DFT results

Crystal & Space group & System & Theory & Tl p contribution to the monolayer conduction band minimum [%] \\
\hline
orthorhombic TlOBr & Pmmn & orbitals: Br O Tl & r2SCAN+rVV10 & 1 \\